Simulation summary

| Compound | Symmetry | System | Functional | Remark | Result |
|---|---|---|---|---|---|
| Na2MnCoAs2 | P-4m2, no. 115 | point defect Al_As, 1 out of 8 | GGA-PBEsol | - | density of states N(E) averaged over approximately EF ± 0.4 eV 0.558 states/eV per atom; spin polarization near the Fermi level -9.67 % |
| Hf3InN4 | Pm-3m | neutral Hf vacancy, 64-atom cell | GGA-PBEsol | doubtful | density of states N(E) averaged over approximately EF ± 0.4 eV 0.300 states/eV per atom |
| Mo2CuNiAl8 | P4/mmm | Sn substituting for Al, 1 in 16 | r2SCAN+rVV10 | - | density of states N(E) averaged over approximately EF ± 0.4 eV 0.180 states/eV per atom |
| WSi3C4 | P3m1, no. 156 | point defect Al_Si (site 3 of 6), x_Al = 16.7% | RPBE | - | density of states N(E) averaged over approximately EF ± 0.4 eV 0.281 states/eV per atom |
| rutile IrO2 | - | point defect V_Ir⁰, 24-atom supercell at +0.75% (001) epitaxial strain | GGA-PBEsol | - | density of states N(E) averaged over approximately EF ± 0.4 eV 0.553 states/eV per atom |
| TiPtSe4 | P-3m1 | As substituting for Se (next to 3 Ti), 6.25% As | GFN1-xTB (tight binding) | doubtful: it relaxed to a cell whose proportions differ from the given one's by over 8% | density of states N(E) averaged over approximately EF ± 0.4 eV 0.949 states/eV per atom |
| Hf3TiN4 | Pm-3m, no. 221 | point defect Nb_Ti, 1 out of 4 | GGA-PBEsol | - | density of states N(E) averaged over approximately EF ± 0.4 eV 0.358 states/eV per atom |
| In3P2As | P-3m1 | neutral P interstitial, 24-atom cell | DFT-LDA | - | density of states N(E) averaged over approximately EF ± 0.4 eV 0.361 states/eV per atom |
| RbCd4As3 | R-3m | - | revPBE+D3(BJ) | - | density of states N(E) averaged over approximately EF ± 0.4 eV 0.067 states/eV per atom |
| o-ZrRuP | - | point defect As_P, x_As = 12.5% | GGA-PBEsol | - | density of states N(E) averaged over approximately EF ± 0.4 eV 0.553 states/eV per atom |
| orthorhombic PdSe2 | Pbca, no. 61 | - | GGA-PBE | - | density of states N(E) averaged over approximately EF ± 0.4 eV 0.571 states/eV per atom |
| AlB2-type HfB2 | P6/mmm, no. 191 | point defect H_i⁰, 24-atom supercell at +1.6% (0001) epitaxial strain | GGA-PBEsol | - | density of states N(E) averaged over approximately EF ± 0.4 eV 0.130 states/eV per atom |